Simulation summary

Ra2InNbO6 (Fm-3m); r²SCAN; Vzz at the Ra nucleus: 0.00 ×10²¹ V/m²; Vzz at the In nucleus: 0.00 ×10²¹ V/m²; Vzz at the Nb nucleus: 0.00 ×10²¹ V/m²; Vzz at the O nucleus: 4.30 ×10²¹ V/m²; asymmetry parameter η of the O EFG tensor: 0.00; magnitude of the O quadrupole coupling constant: 2.66 MHz